α-Ga2O3 [R-3c], N on O's site, charge -1, no free-carrier scattering, 1e20 defects/cm³ by r2SCAN + T-matrix and Boltzmann transport (remark: this method missed its lab check on dopants that give free carriers; the defect's scattering is probably a little low) → phonon thermal conductivity normal to the c-axis at 300 K 15.7 W/m-K, c-axis lattice thermal conductivity κ$_{L}$ at 300 K 16.6 W/m-K
rutile tin(IV) oxide [P4$_{2}$/mnm], In replacing Sn, charge -1, no free-carrier scattering, averaged over directions by PBEsol (partly with r2SCAN force constants) + T-matrix and Boltzmann transport (remark: the same calculation in r2SCAN missed its lab check on dopants that give free carriers; the defect's scattering is probably a little low) → lattice contribution to the thermal conductivity at 300 K with 1 × 10¹⁷ defects per cm³ 38.4 W/m-K, 300 K lattice thermal conductivity at a defect density of 1E18 cm-3 38.3 W/m-K, lattice thermal conductivity at 300 K for a defect concentration of 1 × 10¹⁹ cm⁻³ 38.1 W/m-K, phonon thermal conductivity at 300 K and a defect density of 1 × 10²⁰ cm⁻³ 36.1 W/m-K, lattice thermal conductivity (LTC) with 1 × 10^21 defects/cm^3 at T = 300 K 26.5 W/m-K
4H-carborundum [P6$_{3}$mc], S replacing C, 4H polytype, hexagonal (h) C site, charge +2, no free-carrier scattering, 1e20 defects/cm³ by HSE06 (partly with r2SCAN force constants) + T-matrix and Boltzmann transport (remark: the same calculation in r2SCAN missed its lab check on dopants that give free carriers; the defect's scattering is probably a little low) → phonon thermal conductivity normal to the c-axis at 300 K 316 W/m-K, c-axis lattice thermal conductivity κ$_{L}$ at 300 K 276 W/m-K
zinc monoxide (ZnO), B replacing Zn, charge +1, no free-carrier scattering, 1e20 defects/cm³, averaged over directions by PBEsol (partly with r2SCAN force constants) + T-matrix and Boltzmann transport (remark: the same calculation in r2SCAN missed its lab check on dopants that give free carriers; the defect's scattering is probably a little low) → lattice contribution to thermal conductivity at 300 K including boundary scattering with L$_{b}$ = 20 nm 8.62 W/m-K, lattice contribution to thermal conductivity at 300 K including boundary scattering with L$_{b}$ = 100 nm 15.8 W/m-K, lattice contribution to thermal conductivity at 300 K including boundary scattering with L$_{b}$ = 1000 nm 25.4 W/m-K
BN [F-43m], Sb on B's site, charge +2, no free-carrier scattering, 1e20 defects/cm³ by HSE06 (partly with r2SCAN force constants) + T-matrix and Boltzmann transport (remark: the same calculation in r2SCAN missed its lab check on dopants that give free carriers; from a small supercell, whose images affect the defect strongly) → phonon thermal conductivity at 300 K with the defect's mass mismatch but unchanged force constants 346 W/m-K
diamond (carbon), As interstitial defect, charge +1, 2 unpaired electrons, no free-carrier scattering, 1e20 defects/cm³ by HSE06 (partly with r2SCAN force constants) + T-matrix and Boltzmann transport (remark: the same calculation in r2SCAN missed its lab check on dopants that give free carriers; leaves out scattering by the defect's spin or reorientation; from a small supercell, whose images affect the defect strongly) → phonon thermal conductivity at 300 K including only the defect's force-constant perturbation and not its mass 544 W/m-K
beta-Si3N4 [P63/m], La on Si's site, charge -1, La relaxed off the site, like an interstitial beside a vacancy, no free-carrier scattering, averaged over directions by PBEsol (partly with r2SCAN force constants) + T-matrix and Boltzmann transport (remark: the same calculation in r2SCAN missed its lab check on dopants that give free carriers; the defect's scattering is probably a little low; this method makes the pure crystal's conductivity far too high) → lattice contribution to the thermal conductivity at 300 K with 1 × 10¹⁷ defects per cm³ 162 W/m-K, 300 K lattice thermal conductivity at a defect density of 1E18 cm-3 155 W/m-K, lattice thermal conductivity at 300 K for a defect concentration of 1 × 10¹⁹ cm⁻³ 118 W/m-K, phonon thermal conductivity at 300 K and a defect density of 1 × 10²⁰ cm⁻³ 47.0 W/m-K
bixbyite diindium trioxide, Mg replacing In, C2-symmetric In site, charge -1, no free-carrier scattering by PBEsol (partly with r2SCAN force constants) + T-matrix and Boltzmann transport (remark: the same calculation in r2SCAN missed its lab check on dopants that give free carriers; the defect's scattering is probably a little low) → lattice contribution to the thermal conductivity at 300 K with 1 × 10¹⁷ defects per cm³ 12.8 W/m-K, 300 K lattice thermal conductivity at a defect density of 1E18 cm-3 12.8 W/m-K, lattice thermal conductivity at 300 K for a defect concentration of 1 × 10¹⁹ cm⁻³ 12.7 W/m-K, phonon thermal conductivity at 300 K and a defect density of 1 × 10²⁰ cm⁻³ 12.1 W/m-K, lattice thermal conductivity (LTC) with 1 × 10^21 defects/cm^3 at T = 300 K 9.39 W/m-K
wurtzite AlN [P63mc], Li on Al's site, charge -2, no free-carrier scattering, 1e20 defects/cm³, averaged over directions by r2SCAN + T-matrix and Boltzmann transport (remark: this method missed its lab check on dopants that give free carriers; the defect's scattering is probably a little low) → lattice thermal conductivity at 300 K with defect scattering from force-constant changes only 192 W/m-K
zinc-blende AlAs [F-43m], Co on Al's site, charge -1, 3 unpaired electrons, no free-carrier scattering, 1e20 defects/cm³ by r2SCAN + T-matrix and Boltzmann transport (remark: this method missed its lab check on dopants that give free carriers; leaves out scattering by the defect's spin or reorientation) → phonon thermal conductivity at 300 K with the defect's mass mismatch but unchanged force constants 72.4 W/m-K
monoclinic hafnium(IV) oxide, vanadium replacing Hf, charge +1, no free-carrier scattering, 1e20 defects/cm³, averaged over directions by PBEsol (partly with r2SCAN force constants) + T-matrix and Boltzmann transport (remark: the same calculation in r2SCAN missed its lab check on dopants that give free carriers; the defect's scattering is probably a little low; the host's anharmonic force constants fit less well than usual) → lattice thermal conductivity at 300 K with defect scattering from force-constant changes only 10.8 W/m-K
IGZO (ZnInGaO$_{4}$) [R3m], Sn replacing Zn, ordered model, charge +2, no free-carrier scattering, 1e20 defects/cm³, averaged over directions by PBEsol (partly with r2SCAN force constants) + T-matrix and Boltzmann transport (remark: the same calculation in r2SCAN missed its lab check on dopants that give free carriers; the defect's scattering is probably a little low; the real, disordered material conducts heat much less well) → lattice thermal conductivity at 300 K with defect scattering from force-constant changes only 21.2 W/m-K